Relaxed structures from a DFT study of the reaction O-H* + MgCp2 → O-Mg(C5H5)* + CpH (first ligand exchange) on hydroxylated α-Al2O3(0001), with 5.1 terminal OH and 5.1 bridging OH per nm²

They can include metastable forms, forms that only their symmetry keeps from distorting, and reference structures, such as a clean host or a free molecule. Many lattices were held, and may come from another functional. Learned potentials proposed many of the starting structures, and made any amorphous part.

A slab (56 Al, 10 C, 38 H, 1 Mg and 98 O atoms), relaxed in r2SCAN+rVV10 with the first 56 atoms held:
203
Lattice="12.5758 0 0 -6.2879 10.891 0 0 0 30" pbc="T T F"
H 12.078 0.426 6.001
H 7.579 1.984 6.002
H 3.086 3.545 6.004
H -1.402 5.098 6.001
H 6.686 6.653 6.001
H 2.189 8.203 6
H -2.3 9.76 6
O 7.993 1.37 6.608
O 3.509 2.935 6.608
O -0.982 4.489 6.608
O 7.103 6.042 6.608
O 2.608 7.594 6.608
O -1.886 9.149 6.608
O 6.199 10.703 6.608
H 1.772 1.181 8.071
H 9.855 2.739 8.071
H 5.36 4.297 8.069
H 0.868 5.855 8.068
H -3.622 7.409 8.068
H 4.464 8.963 8.068
H -0.028 10.52 8.068
Al 7.934 1.521 8.303
Al 3.443 3.078 8.302
Al -1.048 4.634 8.303
Al 7.036 6.189 8.303
Al 2.545 7.744 8.302
Al -1.947 9.3 8.302
Al 6.138 10.856 8.303
O 1.209 1.086 8.858
O 9.294 2.642 8.858
O 4.803 4.198 8.859
O 0.311 5.755 8.858
O -4.18 7.31 8.858
O 3.904 8.866 8.857
O -0.588 10.422 8.856
O 10.981 0.625 9.012
O 3.784 1.529 9.038
O 6.489 2.181 9.012
O -0.707 3.085 9.038
O 1.997 3.737 9.012
O 7.378 4.64 9.038
O -2.493 5.293 9.012
O 2.887 6.196 9.038
O 5.591 6.848 9.012
O -1.605 7.752 9.038
O 1.1 8.405 9.012
O 6.479 9.307 9.038
O -3.392 9.96 9.012
O 1.988 10.864 9.038
Al 5.336 1.127 9.858
Al 0.844 2.683 9.858
Al 8.929 4.239 9.858
Al 4.438 5.794 9.858
Al -0.054 7.351 9.858
Al -4.545 8.906 9.858
Al 3.54 10.462 9.858
Al 2.728 0.52 10.194
Al 10.815 2.08 10.204
Al 6.324 3.632 10.199
Al 1.829 5.189 10.195
Al -2.659 6.742 10.202
Al 5.425 8.302 10.204
Al 0.938 9.855 10.205
O 4.306 0.074 11.087
O 6.755 0.548 11.13
O -0.202 1.635 11.104
O 2.243 2.097 11.094
O 5.118 2.513 11.118
O 7.9 3.192 11.104
O 10.335 3.666 11.129
O 0.611 4.079 11.121
O 3.403 4.755 11.083
O 5.849 5.225 11.116
O 8.706 5.631 11.143
O -1.089 6.31 11.101
O 1.349 6.778 11.12
O 4.22 7.201 11.14
O 6.993 7.862 11.108
O -3.142 8.322 11.124
O -0.274 8.744 11.142
O 2.517 9.417 11.113
O 4.953 9.887 11.149
O -4.772 10.285 11.144
O 9.615 0.962 11.151
Al 3.566 3.112 11.925
Al 7.167 6.225 11.948
Al -1.819 9.337 11.941
Al 12.563 0.006 11.978
Al 8.082 1.565 11.959
Al -0.909 4.679 11.953
Al 2.674 7.774 11.955
Al 5.412 1.04 12.439
Al 0.888 2.593 12.435
Al 9.007 4.13 12.469
Al 4.495 5.696 12.452
Al 0.021 7.257 12.466
Al -4.499 8.81 12.456
Al 3.619 10.374 12.476
O 1.095 0.942 13.25
O 3.873 1.633 13.227
O 2.203 3.576 13.222
O 4.709 4.042 13.225
O 2.967 6.346 13.243
O 8.368 0.082 13.298
O 6.736 2.045 13.281
O -0.638 3.209 13.273
O 7.456 4.74 13.283
O -2.268 5.176 13.293
O 0.194 5.639 13.319
O 5.821 6.704 13.296
O 8.264 7.185 13.326
O -1.528 7.859 13.286
O 1.346 8.294 13.288
O 6.554 9.407 13.339
O -3.153 9.81 13.271
O -0.71 10.301 13.31
O 11.209 0.472 13.361
O 9.193 2.517 13.35
O 3.811 8.776 13.402
Al 2.667 0.529 14.126
Al 6.223 3.634 14.19
Al -2.747 6.748 14.217
Al 0.857 9.871 14.207
Al 1.8 5.168 14.27
Al 5.371 8.271 14.269
Al 10.825 2.087 14.359
Al 8.132 1.503 14.54
Al 3.627 3.066 14.502
Al -0.871 4.617 14.527
Al 7.204 6.109 14.541
Al -1.742 9.255 14.537
Al 0.058 0.016 14.598
Al 2.76 7.693 14.557
O 2.519 1.927 15.334
O 5.184 2.628 15.349
O 3.202 4.597 15.272
O -4.656 10.431 15.341
O 6.985 0.439 15.423
O 9.645 1.121 15.449
O -2.018 3.591 15.441
O 0.629 4.241 15.401
O 6.029 5.095 15.436
O 8.757 5.758 15.405
O 1.588 6.684 15.41
O -2.897 8.217 15.444
O -0.194 8.872 15.387
O -0.259 1.567 15.505
O 7.741 3.094 15.546
O -1.242 6.222 15.538
O 4.291 7.264 15.452
O 6.868 7.7 15.536
O -2.111 10.846 15.492
O 2.399 9.313 15.583
O 5.286 9.767 15.622
Al 1.066 2.664 15.914
Al 4.411 5.566 16.026
Al -4.385 8.87 16.005
Al 5.5 1.08 16.068
Al 9.092 4.2 16.117
Al 0.136 7.31 16.096
Al 3.731 10.462 16.056
H -2.732 10.81 16.237
H 7.135 3.015 16.301
H -1.792 6.104 16.33
H 1.811 9.193 16.348
H 6.402 7.438 16.357
H 2.515 4.032 17.485
H 11.127 2.051 17.556
O 1.922 3.207 17.578
O 3.877 5.105 17.641
O -4.815 9.214 17.678
O 5.25 1.165 17.769
O 9.066 4.168 17.837
H 6.531 5.86 17.789
O 0.053 7.428 17.808
O 3.92 10.302 17.799
H 2.577 2.546 17.854
Mg 5.805 9.644 17.893
H 4.343 7.422 18.215
H 0.988 0.996 18.336
H 8.486 4.743 18.338
H 5.56 0.481 18.363
H 0.544 6.816 18.358
H -4.666 8.541 18.375
H 9.858 0.024 18.456
H 4.327 5.316 18.461
C 6.418 6.63 18.547
C -1.004 2.142 18.557
H -0.592 3.164 18.57
C 5.294 7.478 18.732
C 0.061 1.142 18.881
C 7.366 6.941 19.544
C 10.592 1.976 19.665
H 9.677 2.553 19.714
H 8.34 6.481 19.674
C 5.561 8.298 19.867
C -0.242 0.548 20.064
H 4.837 8.949 20.345
C 6.836 7.959 20.358
C 11.049 1.05 20.538
H -5.912 10.725 20.593
H 7.325 8.393 21.221
H 10.564 0.73 21.452

A slab (56 Al, 10 C, 38 H, 1 Mg and 98 O atoms), relaxed in r2SCAN+rVV10 with the first 56 atoms held:
203
Lattice="12.5758 0 0 -6.2879 10.891 0 0 0 30" pbc="T T F"
H 12.078 0.426 6.001
H 7.579 1.984 6.002
H 3.086 3.545 6.004
H -1.402 5.098 6.001
H 6.686 6.653 6.001
H 2.189 8.203 6
H -2.3 9.76 6
O 7.993 1.37 6.608
O 3.509 2.935 6.608
O -0.982 4.489 6.608
O 7.103 6.042 6.608
O 2.608 7.594 6.608
O -1.886 9.149 6.608
O 6.199 10.703 6.608
H 1.772 1.181 8.071
H 9.855 2.739 8.071
H 5.36 4.297 8.069
H 0.868 5.855 8.068
H -3.622 7.409 8.068
H 4.464 8.963 8.068
H -0.028 10.52 8.068
Al 7.934 1.521 8.303
Al 3.443 3.078 8.302
Al -1.048 4.634 8.303
Al 7.036 6.189 8.303
Al 2.545 7.744 8.302
Al -1.947 9.3 8.302
Al 6.138 10.856 8.303
O 1.209 1.086 8.858
O 9.294 2.642 8.858
O 4.803 4.198 8.859
O 0.311 5.755 8.858
O -4.18 7.31 8.858
O 3.904 8.866 8.857
O -0.588 10.422 8.856
O 10.981 0.625 9.012
O 3.784 1.529 9.038
O 6.489 2.181 9.012
O -0.707 3.085 9.038
O 1.997 3.737 9.012
O 7.378 4.64 9.038
O -2.493 5.293 9.012
O 2.887 6.196 9.038
O 5.591 6.848 9.012
O -1.605 7.752 9.038
O 1.1 8.405 9.012
O 6.479 9.307 9.038
O -3.392 9.96 9.012
O 1.988 10.864 9.038
Al 5.336 1.127 9.858
Al 0.844 2.683 9.858
Al 8.929 4.239 9.858
Al 4.438 5.794 9.858
Al -0.054 7.351 9.858
Al -4.545 8.906 9.858
Al 3.54 10.462 9.858
Al 2.731 0.52 10.194
Al 10.817 2.079 10.203
Al 6.322 3.633 10.197
Al 1.83 5.19 10.199
Al -2.659 6.744 10.202
Al 5.426 8.3 10.202
Al 0.938 9.853 10.205
O 4.307 0.073 11.09
O 6.751 0.544 11.129
O -0.193 1.633 11.101
O 2.244 2.093 11.101
O 5.118 2.511 11.122
O 7.897 3.194 11.101
O 10.334 3.665 11.128
O 0.612 4.079 11.123
O 3.406 4.753 11.083
O 5.85 5.222 11.115
O 8.704 5.632 11.144
O -1.091 6.311 11.1
O 1.35 6.78 11.126
O 4.221 7.196 11.137
O 6.999 7.86 11.102
O -3.137 8.323 11.131
O -0.274 8.742 11.15
O 2.513 9.416 11.108
O 4.951 9.89 11.142
O -4.762 10.295 11.139
O 9.611 0.963 11.151
Al 3.568 3.11 11.93
Al 12.571 0.004 11.964
Al 8.069 1.562 11.954
Al -0.909 4.683 11.95
Al 7.163 6.227 11.953
Al 2.68 7.777 11.962
Al -1.815 9.339 11.956
Al 5.405 1.033 12.445
Al 0.902 2.593 12.446
Al 4.493 5.688 12.447
Al 8.996 4.146 12.457
Al 0.018 7.256 12.472
Al -4.48 8.807 12.455
Al 3.617 10.373 12.47
O 3.87 1.625 13.238
O 2.22 3.579 13.215
O 4.715 4.04 13.237
O 8.368 0.071 13.294
O 11.227 0.505 13.333
O 1.084 0.957 13.305
O 6.737 2.031 13.281
O 9.168 2.513 13.324
O -0.643 3.188 13.261
O 7.455 4.737 13.287
O -2.268 5.166 13.292
O 0.192 5.632 13.311
O 2.967 6.334 13.251
O 5.82 6.7 13.285
O 8.263 7.181 13.335
O -1.533 7.853 13.302
O 1.343 8.291 13.306
O 6.568 9.418 13.278
O -3.154 9.814 13.286
O -0.717 10.294 13.317
O 3.791 8.752 13.355
Al 2.67 0.529 14.173
Al 10.741 2.103 14.225
Al 6.237 3.614 14.192
Al -2.748 6.739 14.239
Al 5.367 8.289 14.207
Al 0.844 9.865 14.208
Al 1.804 5.158 14.265
Al 3.636 3.046 14.507
Al -0.857 4.597 14.527
Al 8.145 1.467 14.555
Al 7.207 6.112 14.556
Al 2.756 7.698 14.566
Al -1.757 9.246 14.563
Al -6.207 10.855 14.572
O 5.197 2.615 15.349
O 0.647 4.207 15.346
O 3.203 4.572 15.299
O 6.994 0.416 15.42
O 9.703 1.074 15.411
O 2.519 1.938 15.359
O -2.012 3.541 15.397
O 6.046 5.076 15.441
O 8.761 5.735 15.408
O 1.597 6.674 15.422
O 4.301 7.242 15.424
O -0.192 8.859 15.39
O 5.248 9.74 15.415
O -4.655 10.401 15.369
O 7.764 3.063 15.548
O -1.237 6.197 15.546
O 6.833 7.71 15.518
O -2.923 8.215 15.468
O -2.105 10.849 15.522
O -0.171 1.562 15.699
O 2.452 9.307 15.661
Al 4.439 5.561 15.953
Al 5.523 1.075 16.093
Al 1.243 2.806 16.148
Al 9.119 4.175 16.117
Al 0.139 7.297 16.112
Al -4.428 8.838 16.074
Al 3.83 10.427 16.117
H 7.183 2.971 16.322
H 6.206 7.608 16.257
H -2.735 10.823 16.26
H -1.762 6.07 16.355
H 1.822 9.198 16.392
H -0.764 1.425 16.458
O 1.768 3.405 17.703
H 3.159 4.458 17.681
O 3.978 5.054 17.676
H 2.978 7.58 17.659
O 5.394 1.175 17.793
O 9.169 4.1 17.821
O 0.022 7.435 17.812
O -4.91 8.902 17.768
O 4.396 10.661 17.771
H 5.634 7.011 18.036
H 10.169 0.284 18.402
H 5.773 0.543 18.404
H 2.21 0.887 18.361
H 8.676 4.657 18.421
H 3.906 5.748 18.375
H 0.469 6.836 18.414
H -4.239 9.049 18.446
H 1.822 2.867 18.498
C 3.569 7.776 18.545
H -0.222 2.083 18.727
C 4.958 7.55 18.696
Mg 6.034 9.892 18.839
C 1.499 0.703 19.159
C 0.227 1.307 19.335
C 3.104 8.406 19.716
H 2.085 8.735 19.887
C 5.341 8.029 19.98
C -4.593 10.685 20.229
H -3.699 10.098 20.41
C -0.356 0.764 20.507
H 6.294 7.844 20.465
C 4.183 8.568 20.592
H 11.263 1.044 20.928
C -5.732 10.729 21.057
H 4.143 9.006 21.581
H 6.689 10.148 21.956

A slab (56 Al, 10 C, 38 H, 1 Mg and 98 O atoms), relaxed in r2SCAN+rVV10 with the first 56 atoms held:
203
Lattice="12.5758 0 0 -6.2879 10.891 0 0 0 30" pbc="T T F"
H 12.078 0.426 6.001
H 7.579 1.984 6.002
H 3.086 3.545 6.004
H -1.402 5.098 6.001
H 6.686 6.653 6.001
H 2.189 8.203 6
H -2.3 9.76 6
O 7.993 1.37 6.608
O 3.509 2.935 6.608
O -0.982 4.489 6.608
O 7.103 6.042 6.608
O 2.608 7.594 6.608
O -1.886 9.149 6.608
O 6.199 10.703 6.608
H 1.772 1.181 8.071
H 9.855 2.739 8.071
H 5.36 4.297 8.069
H 0.868 5.855 8.068
H -3.622 7.409 8.068
H 4.464 8.963 8.068
H -0.028 10.52 8.068
Al 7.934 1.521 8.303
Al 3.443 3.078 8.302
Al -1.048 4.634 8.303
Al 7.036 6.189 8.303
Al 2.545 7.744 8.302
Al -1.947 9.3 8.302
Al 6.138 10.856 8.303
O 1.209 1.086 8.858
O 9.294 2.642 8.858
O 4.803 4.198 8.859
O 0.311 5.755 8.858
O -4.18 7.31 8.858
O 3.904 8.866 8.857
O -0.588 10.422 8.856
O 10.981 0.625 9.012
O 3.784 1.529 9.038
O 6.489 2.181 9.012
O -0.707 3.085 9.038
O 1.997 3.737 9.012
O 7.378 4.64 9.038
O -2.493 5.293 9.012
O 2.887 6.196 9.038
O 5.591 6.848 9.012
O -1.605 7.752 9.038
O 1.1 8.405 9.012
O 6.479 9.307 9.038
O -3.392 9.96 9.012
O 1.988 10.864 9.038
Al 5.336 1.127 9.858
Al 0.844 2.683 9.858
Al 8.929 4.239 9.858
Al 4.438 5.794 9.858
Al -0.054 7.351 9.858
Al -4.545 8.906 9.858
Al 3.54 10.462 9.858
Al 2.731 0.52 10.195
Al 10.816 2.079 10.203
Al 6.323 3.632 10.198
Al 1.83 5.19 10.197
Al -2.66 6.745 10.202
Al 5.426 8.3 10.203
Al 0.938 9.853 10.205
O 4.308 0.073 11.091
O 6.752 0.543 11.129
O -0.195 1.633 11.101
O 2.244 2.094 11.099
O 5.118 2.512 11.12
O 7.898 3.192 11.102
O 10.333 3.665 11.127
O 0.611 4.078 11.122
O 3.406 4.753 11.081
O 5.85 5.225 11.116
O 8.704 5.632 11.143
O -1.092 6.311 11.099
O 1.35 6.778 11.123
O 4.221 7.197 11.138
O 6.997 7.862 11.104
O -3.138 8.325 11.131
O -0.275 8.742 11.148
O 2.516 9.415 11.109
O 4.953 9.889 11.145
O -4.764 10.294 11.142
O 9.613 0.962 11.15
Al 3.568 3.111 11.927
Al -0.911 4.683 11.949
Al 12.57 0.006 11.966
Al 8.072 1.56 11.956
Al 7.165 6.229 11.952
Al 2.678 7.775 11.959
Al -1.815 9.339 11.958
Al 5.408 1.032 12.445
Al 0.899 2.595 12.444
Al 4.496 5.692 12.447
Al 8.997 4.143 12.458
Al 0.015 7.256 12.469
Al -4.483 8.81 12.459
Al 3.62 10.368 12.473
O 3.871 1.626 13.233
O 2.217 3.581 13.212
O 4.715 4.043 13.234
O 2.969 6.334 13.249
O 8.373 0.072 13.293
O 11.225 0.502 13.339
O 1.081 0.958 13.296
O 6.741 2.032 13.278
O 9.175 2.511 13.332
O -0.644 3.19 13.262
O 7.454 4.736 13.284
O -2.269 5.167 13.29
O 0.188 5.632 13.308
O 5.819 6.704 13.297
O 8.263 7.181 13.329
O -1.534 7.857 13.301
O 1.342 8.287 13.295
O 6.565 9.416 13.296
O -3.154 9.818 13.289
O -0.716 10.295 13.32
O 3.798 8.753 13.369
Al 2.667 0.536 14.167
Al 10.752 2.103 14.243
Al 6.239 3.614 14.191
Al -2.749 6.744 14.235
Al 5.368 8.287 14.246
Al 0.851 9.859 14.209
Al 1.796 5.158 14.26
Al 3.64 3.052 14.5
Al -0.866 4.6 14.524
Al 7.209 6.114 14.549
Al 8.148 1.467 14.554
Al 2.75 7.691 14.559
Al -1.755 9.253 14.568
Al -6.215 10.863 14.571
O 2.524 1.944 15.346
O 5.195 2.617 15.341
O 3.194 4.576 15.297
O 6.995 0.415 15.412
O 9.704 1.075 15.429
O -2.014 3.547 15.408
O 0.636 4.214 15.351
O 6.04 5.079 15.432
O 8.76 5.735 15.401
O 1.587 6.668 15.408
O -0.194 8.855 15.392
O -4.66 10.422 15.364
O 7.76 3.06 15.549
O -1.247 6.2 15.541
O 4.286 7.252 15.45
O 6.853 7.703 15.534
O -2.924 8.218 15.465
O 5.252 9.756 15.454
O -2.098 10.851 15.547
O 2.414 9.296 15.61
O -0.177 1.581 15.658
Al 4.432 5.563 15.95
Al 5.534 1.085 16.095
Al 1.257 2.813 16.133
Al 9.11 4.177 16.118
Al 0.135 7.291 16.105
Al -4.415 8.868 16.067
Al 3.78 10.407 16.1
H 7.197 2.944 16.334
H -1.779 6.082 16.346
H 6.336 7.513 16.344
H -2.729 10.826 16.285
H 1.805 9.185 16.359
H -0.729 1.483 16.46
O 3.943 5.015 17.64
O 1.897 3.369 17.676
H 3.154 4.348 17.702
H 6.521 5.827 17.687
O 5.5 1.25 17.794
O 9.129 4.139 17.823
O 0.027 7.409 17.808
O -4.861 9.112 17.754
O 4.076 10.285 17.823
H -0.884 2.783 17.93
H 4.324 7.378 18.257
H 10.152 0.151 18.41
H 5.867 0.608 18.402
H 8.539 4.635 18.391
H 0.401 6.746 18.389
H -4.691 8.369 18.372
H 1.281 1.138 18.498
H 1.499 3.147 18.523
H 4.382 5.204 18.483
C 6.384 6.505 18.526
Mg 5.916 9.746 18.512
C -0.795 2.01 18.69
C 5.257 7.319 18.806
C 0.309 1.167 18.98
C 7.347 6.734 19.536
C 10.772 1.757 19.643
H 8.327 6.274 19.614
H 9.821 2.273 19.68
C 5.529 8.029 20.01
C -0.027 0.412 20.143
C 6.821 7.665 20.445
C 11.241 0.778 20.533
H 4.813 8.63 20.56
H -5.629 10.675 20.701
H 7.312 8.022 21.341
H 10.708 0.39 21.391

A slab (56 Al, 10 C, 38 H, 1 Mg and 98 O atoms), relaxed in r2SCAN+rVV10 with the first 56 atoms held:
203
Lattice="12.5758 0 0 -6.2879 10.891 0 0 0 30" pbc="T T F"
H 12.078 0.426 6.001
H 7.579 1.984 6.002
H 3.086 3.545 6.004
H -1.402 5.098 6.001
H 6.686 6.653 6.001
H 2.189 8.203 6
H -2.3 9.76 6
O 7.993 1.37 6.608
O 3.509 2.935 6.608
O -0.982 4.489 6.608
O 7.103 6.042 6.608
O 2.608 7.594 6.608
O -1.886 9.149 6.608
O 6.199 10.703 6.608
H 1.772 1.181 8.071
H 9.855 2.739 8.071
H 5.36 4.297 8.069
H 0.868 5.855 8.068
H -3.622 7.409 8.068
H 4.464 8.963 8.068
H -0.028 10.52 8.068
Al 7.934 1.521 8.303
Al 3.443 3.078 8.302
Al -1.048 4.634 8.303
Al 7.036 6.189 8.303
Al 2.545 7.744 8.302
Al -1.947 9.3 8.302
Al 6.138 10.856 8.303
O 1.209 1.086 8.858
O 9.294 2.642 8.858
O 4.803 4.198 8.859
O 0.311 5.755 8.858
O -4.18 7.31 8.858
O 3.904 8.866 8.857
O -0.588 10.422 8.856
O 10.981 0.625 9.012
O 3.784 1.529 9.038
O 6.489 2.181 9.012
O -0.707 3.085 9.038
O 1.997 3.737 9.012
O 7.378 4.64 9.038
O -2.493 5.293 9.012
O 2.887 6.196 9.038
O 5.591 6.848 9.012
O -1.605 7.752 9.038
O 1.1 8.405 9.012
O 6.479 9.307 9.038
O -3.392 9.96 9.012
O 1.988 10.864 9.038
Al 5.336 1.127 9.858
Al 0.844 2.683 9.858
Al 8.929 4.239 9.858
Al 4.438 5.794 9.858
Al -0.054 7.351 9.858
Al -4.545 8.906 9.858
Al 3.54 10.462 9.858
Al 2.731 0.52 10.195
Al 10.816 2.079 10.202
Al 6.322 3.633 10.198
Al 1.83 5.19 10.197
Al -2.66 6.745 10.201
Al 5.426 8.3 10.203
Al 0.938 9.853 10.205
O 4.307 0.073 11.091
O 6.751 0.543 11.129
O -0.195 1.633 11.101
O 2.244 2.094 11.1
O 5.118 2.512 11.121
O 7.898 3.192 11.102
O 10.333 3.665 11.127
O 0.611 4.079 11.122
O 3.406 4.753 11.082
O 5.85 5.224 11.117
O 8.704 5.632 11.143
O -1.092 6.312 11.099
O 1.35 6.778 11.123
O 4.221 7.197 11.138
O 6.997 7.862 11.104
O -3.139 8.325 11.131
O -0.275 8.742 11.148
O 2.515 9.415 11.109
O 4.952 9.889 11.145
O -4.764 10.294 11.142
O 9.613 0.963 11.15
Al 3.567 3.111 11.927
Al -0.911 4.683 11.949
Al 12.57 0.006 11.965
Al 8.072 1.56 11.955
Al 7.165 6.229 11.952
Al 2.678 7.775 11.959
Al -1.815 9.339 11.958
Al 5.407 1.033 12.445
Al 0.899 2.595 12.444
Al 4.496 5.692 12.447
Al 8.997 4.143 12.458
Al 0.015 7.256 12.469
Al -4.484 8.81 12.458
Al 3.619 10.368 12.472
O 3.871 1.627 13.233
O 2.217 3.581 13.212
O 4.715 4.043 13.235
O 2.968 6.333 13.25
O 8.372 0.072 13.294
O 11.224 0.502 13.338
O 1.081 0.958 13.296
O 6.74 2.032 13.279
O 9.174 2.511 13.331
O -0.645 3.19 13.262
O 7.455 4.737 13.284
O -2.27 5.167 13.29
O 0.187 5.632 13.308
O 5.818 6.704 13.297
O 8.263 7.181 13.329
O -1.535 7.857 13.301
O 1.341 8.287 13.296
O 6.564 9.416 13.295
O -3.154 9.818 13.289
O -0.717 10.295 13.32
O 3.797 8.752 13.368
Al 2.667 0.536 14.167
Al 10.75 2.103 14.239
Al 6.239 3.614 14.191
Al -2.751 6.744 14.234
Al 5.367 8.287 14.245
Al 0.849 9.86 14.21
Al 1.796 5.158 14.261
Al 3.64 3.052 14.5
Al -0.866 4.6 14.524
Al 7.209 6.115 14.549
Al 8.147 1.468 14.554
Al 2.749 7.69 14.559
Al -1.756 9.253 14.567
Al -6.215 10.862 14.57
O 2.524 1.945 15.346
O 5.196 2.617 15.342
O 3.194 4.575 15.298
O 6.994 0.415 15.412
O 9.704 1.075 15.427
O -2.015 3.546 15.406
O 0.636 4.212 15.351
O 6.041 5.079 15.432
O 8.76 5.736 15.4
O 1.585 6.668 15.409
O 4.286 7.25 15.449
O -0.195 8.856 15.392
O -4.661 10.422 15.364
O -1.247 6.199 15.542
O 6.853 7.705 15.535
O -2.925 8.218 15.465
O 5.25 9.755 15.451
O -2.1 10.851 15.544
O 7.761 3.06 15.55
O 2.415 9.295 15.613
O -0.178 1.58 15.661
Al 4.433 5.562 15.949
Al 5.532 1.084 16.095
Al 1.254 2.81 16.132
Al 9.111 4.178 16.117
Al 0.133 7.292 16.106
Al -4.416 8.869 16.069
Al 3.78 10.407 16.099
H 7.196 2.946 16.334
H -1.783 6.083 16.344
H 6.333 7.518 16.344
H -2.729 10.826 16.283
H 1.807 9.182 16.363
H -0.738 1.486 16.457
O 3.946 5.01 17.64
O 1.893 3.353 17.68
H 3.16 4.347 17.704
H 6.536 5.831 17.68
O 5.488 1.243 17.794
O 9.131 4.144 17.822
O 0.029 7.416 17.809
O -4.859 9.117 17.756
O 4.085 10.297 17.82
H -0.866 2.777 17.95
H 4.334 7.394 18.199
H 10.154 0.161 18.407
H 5.847 0.592 18.398
H 8.55 4.653 18.388
H 0.399 6.756 18.396
H -4.697 8.37 18.371
H 1.464 3.172 18.521
H 4.377 5.217 18.483
C 6.383 6.509 18.516
Mg 5.924 9.77 18.52
H 1.295 1.153 18.572
C -0.79 2.006 18.713
C 5.253 7.328 18.77
C 0.311 1.169 19.028
C 7.325 6.737 19.547
C 10.757 1.751 19.645
H 8.301 6.275 19.647
H 9.803 2.262 19.662
C 5.5 8.036 19.98
C -0.047 0.414 20.186
C 6.781 7.669 20.444
C 11.212 0.774 20.547
H 4.772 8.638 20.513
H -5.66 10.677 20.758
H 10.66 0.382 21.391
H 7.252 8.024 21.352
